Calculated properties

| Formula | Symmetry | Case | Method | Remark | Result |
|---|---|---|---|---|---|
| monoclinic Al$_5$Cd$_3$ | P2/m | - | DFT-r2SCAN | - | volume per atom 18.8 Å³ per atom |
| orthorhombic AlAsInP | Pmn2$_1$ | - | DFT-PBE | - | theoretical minimum vertical band gap 0.652 eV |
| monoclinic MgO$_7$Zn$_6$ | C2/m | - | MACE-MPA-0 (machine-learned potential) | - | volume per atom 10.1 Å³ per atom |
| tetragonal LaSbTe | P4/nmm | - | DFT-PBE | - | volume per atom 31.5 Å³ per atom |
| monoclinic AsBCa | C2/m | (001) in-plane biaxial strain of -2.4% | DFT-r2SCAN | - | distance from arsenic to the furthest atom in its first coordination sphere 2.767 Å; out-of-plane strain ε$_⊥$ for the (001) orientation 3.403 % |
| hexagonal Ga$_2$SeTe | P-6m2 | ordered, space group P-6m2, 5% unlike pairs | PBE+D3(BJ) | doubtful | CBM effective mass 0.09 mₑ |
| monoclinic HfS$_4$Sn | P2/m | (100) in-plane biaxial strain of +3% | PBE+D3(BJ) | - | min. optical phonon freq. at Γ (imag. as negative) 44.10 cm⁻¹ |
| Nb$_2$PdSe$_6$ | - | 2D form, at the lattice parameters of PdNb$_2$S$_6$ | DFT-r2SCAN | - | work function Φ 5.23 eV |
| monoclinic Ca$_2$F$_6$OV | Cc | - | PBE+U | - | volume per atom 14.4 Å³ per atom |
| hexagonal GaInSe$_2$ | P-6m2 | - | PBE+D3(BJ) | - | a 3.900 Å; unit-cell edge length c 16.30 Å; ρ$_{calc}$ 5.297 g cm⁻³; mean nearest-neighbour distance 2.557 Å |
| rhombohedral Ge$_4$Si$_3$Sn | R3m | (0001) in-plane biaxial strain of -2.25% | SevenNet-l3i5 (machine-learned potential) | - | E$_{strained}$ − E$_{unstrained}$ 9.690 meV atom⁻¹; average in-plane normal stress (+ tensile, − compressive) -2.991 GPa |
| face-centered cubic Co | - | +1% biaxial strain in (110), no Poisson relaxation | DFT-PBE | - | mean nearest-neighbour distance 2.485 Å; distance from cobalt to the closest atom in its first coordination shell 2.485 Å; distance from cobalt to the furthest atom in its first coordination sphere 2.510 Å |